DFT results

Compound & Space group & System & Functional & Result \\
\hline
CaCoNiSi$_{2}$ & I$\bar{4}$m2 & lattice parameters set to CaCoNiGe$_{2}$ values & r2SCAN meta-GGA & mean density of states in a window of roughly ±0.2 eV centred on E$_{F}$ 0.423 states/eV per atom; spin polarisation in the vicinity of the Fermi level 18.47 %; highest spin moment of any atom 1.011 μ_B; orbital moment of the most magnetic element 0.035 μ_B \\
Nb$_{3}$Ru & Cmcm & - & r2SCAN meta-GGA & mean density of states in a window of roughly ±0.2 eV centred on E$_{F}$ 0.577 states/eV per atom \\
La$_{3}$Rh$_{2}$InGa$_{2}$ & Amm2 & - & DFT (PBEsol) & mean density of states in a window of roughly ±0.2 eV centred on E$_{F}$ 0.820 states/eV per atom \\
Pt$_{2}$CoAl$_{2}$ & I4/mmm & - & TASK & mean density of states in a window of roughly ±0.2 eV centred on E$_{F}$ 0.671 states/eV per atom; spin polarisation in the vicinity of the Fermi level -62.50 %; highest spin moment of any atom 2.062 μ_B \\
Ti$_{4}$MoRh$_{3}$ & P4/mmm & - & WC & mean density of states in a window of roughly ±0.2 eV centred on E$_{F}$ 0.853 states/eV per atom \\
Zr3O & R-3c & +0.75% uniaxial strain along [11-20] & r2SCAN+SOC & mean density of states in a window of roughly ±0.2 eV centred on E$_{F}$ 0.381 states/eV per atom; E$_{strain}$ 0.457 meV atom⁻¹; stress along the uniaxial loading direction (positive for tension) 1.089 GPa \\
Pt$_{7}$Ni & Fm$\bar{3}$m & uniaxial strain ε = -3% along [111] & mBEEF & mean density of states in a window of roughly ±0.2 eV centred on E$_{F}$ 1.438 states/eV per atom; spin polarisation in the vicinity of the Fermi level -27.02 %; highest spin moment of any atom 1.145 μ_B \\
VCrCo$_{6}$ & P$\bar{6}$m2 & - & HISS & mean density of states in a window of roughly ±0.2 eV centred on E$_{F}$ 0.384 states/eV per atom \\
PdNi2B & Cmcm & - & GAM & mean density of states in a window of roughly ±0.2 eV centred on E$_{F}$ 0.614 states/eV per atom \\
Mn3Co4 & I4/mmm & - & r2SCAN meta-GGA & mean density of states in a window of roughly ±0.2 eV centred on E$_{F}$ 0.877 states/eV per atom; spin polarisation in the vicinity of the Fermi level 29.04 %; highest spin moment of any atom 3.110 μ_B \\
TiAgGa & P6$_{3}$/mmc & biaxial ε$_{∥}$ = +1.5%, (0001) plane & MN15-L & mean density of states in a window of roughly ±0.2 eV centred on E$_{F}$ 0.850 states/eV per atom \\
Ni$_{2}$B & I4/mcm & uniaxial ε_[001] = +1%, ε$_{⊥}$ = 0 & LDA (VWN) & mean density of states in a window of roughly ±0.2 eV centred on E$_{F}$ 0.607 states/eV per atom \\